DFT results

Sr2MgCdAs2Se (P2/m) was studied in r2SCAN, where its net magnetic moment equals 0.00 μB per atom.

PbTi12Ge11O48 (Cmmm) was studied in r2SCAN, where its net magnetic moment equals 0.00 μB per atom.

Within HSEsol, Ca7Ag16PtTe16 (C2/m) is found to have a net magnetic moment of 0.00 μB per atom.

Ba2YIn2O3 (P4/nmm) was studied in r2SCAN, where its net magnetic moment equals 0.00 μB per atom.

Cs2Au3 (Cmce) was studied in r2SCAN+rVV10, where its net magnetic moment equals 0.00 μB per atom.

Cs2TcO3F3 (P3m1) was studied in r2SCAN+rVV10, where its net magnetic moment equals 0.00 μB per atom.

Si5As6O25 (P-1) was studied in r2SCAN, where its net magnetic moment equals 0.00 μB per atom.

Within r2SCAN+U, Y7Cu16TaO32 (C2) (remark: the magnetic order is undecided) is found to have a net magnetic moment of 0.18 μB per atom.

CsLuSc2Zr2N6 (P-3m1) was studied in PBEsol, where its net magnetic moment equals 0.00 μB per atom.

Ca5Ni6Rh6Ga7 (R-3m) was studied in r2SCAN, where its net magnetic moment equals 0.00 μB per atom.

Within r2SCAN, InF (indium monofluoride) (Fm-3m) is found to have a net magnetic moment of 0.00 μB per atom.

Y7Cu16TiO32 (P1) was studied in HSE06 (remark: the magnetic order is undecided), where its net magnetic moment equals 0.16 μB per atom.

Within r2SCAN, Sc6Hf4C8Sb (P2/m) is found to have a net magnetic moment of 0.00 μB per atom.

CuSc7Zr8N16 (Cm) was studied in r2SCAN, where its net magnetic moment equals 0.00 μB per atom.

Within r2SCAN, AcNi2As2 (Imm2) is found to have a net magnetic moment of 0.00 μB per atom.

Ir5Sn4Po2 (P-3m1) was studied in r2SCAN, where its net magnetic moment equals 0.00 μB per atom.